Calculated properties

* Ba3V2O8 (space group R-3m): HSE06+D3 (remark: the highest polar mode's) TO phonon frequency at Γ 911 cm^-1
* rock salt RbF (space group Fm3̄m): PET-OMat, harmonic, on a structure that the potential relaxed and DFT didn't TO phonon frequency at Γ 135 cm^-1 [measured: zone-centre TO phonon 154 cm⁻¹]
* cubic SrCl₂: optB86b-vdW TO phonon frequency at Γ 144 cm^-1 [measured: zone-centre TO phonon 147 cm⁻¹ (fluorite)]
* RbCoF₃ (space group Pm3̄m): r2SCAN0 (remark: the highest polar mode's) TO phonon frequency at Γ 401 cm^-1
* ZnTe (space group F-43m): r²SCAN TO phonon frequency at Γ 176 cm^-1 [measured: zone-centre TO phonon 22.3 meV (300 K)]
* RbClO₃ (space group R3m): PBE0 (remark: the highest polar mode's) TO phonon frequency at Γ 1003 cm^-1
* spinel ZnCr₂S₄ (space group Fd3̄m): r²SCAN (remark: the highest polar mode's) TO phonon frequency at Γ 370 cm^-1
* inverse spinel MgFe₂O₄ (space group Imma): B3LYP (remark: the highest polar mode's) TO phonon frequency at Γ 669 cm^-1
* rock salt SnTe (space group Fm3̄m): r2SCAN+rVV10 (remark: negative for an imaginary frequency, so the structure is unstable in this method) TO phonon frequency at Γ -31.5 cm^-1 [measured: zone-centre TO phonon 3.2 meV (rock salt, 4 K)]
* rock salt YbTe: AM05 TO phonon frequency at Γ 123 cm^-1 [measured: zone-centre TO phonon 98 cm⁻¹ (IR)]
* rutile ZnF₂ (space group P4₂/mnm): revPBE+D3 (remark: the highest polar mode's) TO phonon frequency at Γ 359 cm^-1
* tetragonal Na₃SbS₄: GGA-PBEsol (remark: the highest polar mode's) TO phonon frequency at Γ 380 cm^-1
* cubic SrTiO₃ (space group Pm3̄m): vdW-DF2 (remark: the highest polar mode's) TO phonon frequency at Γ 502 cm^-1
* GdFeO₃ perovskite: PBEsol+U, on the crystal relaxed again in that, with a U of 3.5 eV on Fe (remark: the highest polar mode's) TO phonon frequency at Γ 527 cm^-1
* rock-salt PbSe (space group Fm-3m): RPBE (remark: negative for an imaginary frequency, though too near zero to be told from a real one) TO phonon frequency at Γ -17.7 cm^-1 [measured: zone-centre TO phonon 44 cm⁻¹ (300 K)]
* wakefieldite (YVO₄): HSE06+D3 (remark: the highest polar mode's) TO phonon frequency at Γ 844 cm^-1
* CsCl-type TlI: vdW-DF-cx TO phonon frequency at Γ 38.3 cm^-1 [measured: zone-centre TO phonon 52 cm⁻¹ (CsCl type)]
* rock salt RbCl (space group Fm3̄m): vdW-DF2 TO phonon frequency at Γ 121 cm^-1 [measured: zone-centre TO phonon 116 cm⁻¹ (infrared reflectivity oscillator fit)]
* WOCl₄ (space group I4): PBE0 (remark: the highest polar mode's) TO phonon frequency at Γ 897 cm^-1
* zinc blende ZnS (space group F4̄3m): vdW-DF-cx TO phonon frequency at Γ 276 cm^-1 [measured: zone-centre TO phonon 273 cm⁻¹ (cubic, 298 K, infrared absorption)]
* 2H-SnS₂ (space group P3̄m1): r2SCANh (remark: the highest polar mode's) TO phonon frequency at Γ 350 cm^-1
* double perovskite Ba₂MgWO₆: HSE06+D3 (remark: the highest polar mode's) TO phonon frequency at Γ 619 cm^-1
* CdI2-type ZrSe₂: BLYP (remark: it relaxed far from the starting structure; the highest polar mode's) TO phonon frequency at Γ 232 cm^-1
* rock-salt SrSe (space group Fm-3m): vdW-DF-cx TO phonon frequency at Γ 139 cm^-1 [measured: zone-centre TO phonon 141 cm⁻¹]
* rock salt CaS (space group Fm3̄m): revTPSS TO phonon frequency at Γ 228 cm^-1 [measured: zone-centre TO phonon 229 cm⁻¹]
* anatase TiO₂ (space group I4₁/amd): GGA-PBEsol (remark: the highest polar mode's) TO phonon frequency at Γ 418 cm^-1
* PbF2 (space group Fm-3m): rVV10 TO phonon frequency at Γ 121 cm^-1 [measured: zone-centre TO phonon 106 cm⁻¹ (fluorite, 298 K)]
* zinc blende HgSe: r2SCAN+rVV10 TO phonon frequency at Γ 121 cm^-1 [measured: zone-centre TO phonon 121 cm⁻¹ (cubic)]
* β-Bi₂Mo₂O₉: HSE (remark: the highest polar mode's) TO phonon frequency at Γ 970 cm^-1
* BaMnO3 (space group P63mc): PBE+D3 (remark: the highest polar mode's) TO phonon frequency at Γ 589 cm^-1
* chalcostibite CuSbS2 (space group Pnma): BLYP (remark: the highest polar mode's) TO phonon frequency at Γ 306 cm^-1
* wolframite NiWO₄: PBE+D3 (remark: the highest polar mode's) TO phonon frequency at Γ 807 cm^-1